First-principles data

formula	symmetry	system	method	remark	formation energy [eV per atom]	experiment
AgAlW2O8	No. 15	-	PBE	doubtful: it includes the strain energy of another functional's geometry	-2.06	-
WVF6Cl2	Fm-3m	-	PBE	-	-1.74	-
Cd2ZnS3	Imm2	-	PBE	-	-0.70	-
Au$_{6}$AsPO$_{8}$	P23	-	LDA	doubtful: it includes the strain energy of another functional's geometry	-0.50	-
PdNiSi$_{2}$	Pmn2$_{1}$	-	LDA	-	-0.56	-
zinc-blende GaAs	-	-	LDA	-	-0.33	formation enthalpy -17 kcal/mol (298 K)
Hf$_{3}$Si$_{3}$N$_{8}$	C2	-	PET-OMat-S+D3(BJ) (machine-learned potential)	-	-1.36	-
Sr2VNbO6	P4/mmm	-	PBEsol	doubtful: it includes the strain energy of another functional's geometry	-2.92	-
MnGaNbO$_{5}$	C2/c	-	PBE+U	-	-2.48	-
MgZnO2	R-3m	-	PBE+D3(BJ)	doubtful: it includes the strain energy of another functional's geometry	-2.08	-
W$_{2}$MoSi$_{6}$	C2/m	-	PBE	-	-0.39	-
CdZnSeTe	P3m1	-	RPBE	-	-0.48	-
ordered NiGe$_{0.125}$Si$_{0.875}$	Cm	-	PBE	doubtful: it includes the strain energy of another functional's geometry	-0.46	-
SiC	Cm	-	r2SCAN	-	0.47	SiC (3C, F-43m): formation enthalpy -62.7 kJ/mol, or -0.325 eV/atom (298 K)
CsRbSnBrI$_{5}$	Imm2	-	PBE+D3(BJ)	doubtful: it includes the strain energy of another functional's geometry	-1.26	-
CaPbSn$_{2}$O$_{6}$	P4/mmm	-	TPSS	doubtful: it includes the strain energy of another functional's geometry	-1.86	-
Ba2TiPbO6	P4/mmm	-	PBEsol	-	-2.46	-
Cu$_{2}$GaAlO$_{4}$	P$\bar{3}$m1	-	WC	doubtful: it includes the strain energy of another functional's geometry	-1.72	-
LiSe$_{2}$NbO$_{7}$	Cmcm	-	vdW-DF-cx	-	-1.53	-
In$_{6}$GaAlN$_{8}$	P3m1	-	PBE+D4	doubtful: it includes the strain energy of another functional's geometry	-0.28	-
Mn$_{2}$CoNiSb$_{2}$	R3m	-	PBEsol	-	-0.14	-
Rb$_{2}$CdSnIBr$_{5}$	Pmmm	-	revPBE+D3(BJ)	-	-1.41	-
W3MoSi8	P2/m	-	PET-MAD-S 1.6 (machine-learned potential)	-	-0.35	-
CaLa$_{2}$ZrO$_{6}$	P2$_{1}$/c	-	MACE-MPA-0 (machine-learned potential)	-	-3.52	-
NiZnInAs	P3m1	-	SevenNet-0 (machine-learned potential)	-	-0.17	-
YAl$_{3}$N$_{4}$	Cmmm	-	PBE	-	-1.08	-
alpha-cristobalite SiO$_{2}$	P4$_{1}$2$_{1}$2	-	PBE	doubtful: it includes the strain energy of another functional's geometry	-2.68	formation enthalpy -909.5 kJ/mol, or -3.142 eV/atom (α-cristobalite, 298 K)
KSr$_{2}$AsI$_{2}$	P$\bar{6}$m2	-	PET-OMAD-S (machine-learned potential)	-	-1.44	-
ZrSiO$_{4}$	I4$_{1}$md	-	vdW-DF2	doubtful: it includes the strain energy of another functional's geometry	-3.00	ZrSiO4 (phase not stated): formation enthalpy -2034.7 kJ/mol, or -3.5147 eV/atom (298 K)
MnSi	P63/mmc	-	PBE	-	0.24	MnSi (P213): formation enthalpy -58.8 kJ/mol (298 K)
LiLa4NiO8	Cmmm	-	PBE+U	-	-3.20	-
InBiSTe$_{2}$	-	isolated sheet	PBE	-	-0.25	-